Computed values

- conversion of adsorbed 1,3-cyclohexadiene into cyclo[CH2CHCHCHCHCH]* and H* on Ru(0001) precovered with 4.9 C2H5/nm², 1.02 nm² cell, chd: 1,3-cyclohexadiene: harmonic transition-state theory on r2SCAN+rVV10//rev-vdW-DF2 (remark: the same calculation in rev-vdW-DF2 missed its lab check on clean surfaces' barriers; the layer has a lower arrangement that the search missed; the layer rearranges into a higher form than its reference, and a lower one may exist; the search may have missed a lower arrangement of the layer; any barrier to entering the layer is left out; may be too fast, as any rise to the separated fragments isn't counted) log10 of the reaction probability per collision from the gas (300 °C, if the layer doesn't block it) 0.0